formula, case, functional, remark, energy to move a solute from a substitutional site in bulk Al3Sc to the Al3Sc fracture surface (negative if bound) [eV]
Si substituting for Al at the coincidence interface of Al3Sc(111) with Si-terminated 3C-SiC(111), "one solute per 1.16 nm² of interface, lattice-matched at 4:13 surface cells with a 13.9° twist, mismatch strain of 4.1% and 4.1% taken up by SiC", r2SCAN, "not checked against measurements; an idealized interface, with no sites tried inside the SiC; the conductor would break within itself first", -0.56